When monoclinic Sc2Nb4Ga3C3 (C2/c, monoclinic) is calculated with r²SCAN, the resistivity times mean free path along worst axis is 31.9 ×10⁻¹⁶ Ω m². When monoclinic K3ScZr2S6 (C2/m, monoclinic) is calculated with r²SCAN, the resistivity times mean free path along worst axis is 192 ×10⁻¹⁶ Ω m². We ran r²SCAN on CrB-type scandium monosilicide (Cmcm, orthorhombic) and found that its resistivity times mean free path along worst axis is 41.7 ×10⁻¹⁶ Ω m². When monoclinic V2WMo2 (C2/m, monoclinic) is calculated with r²SCAN, the resistivity times mean free path along worst axis is 10.6 ×10⁻¹⁶ Ω m².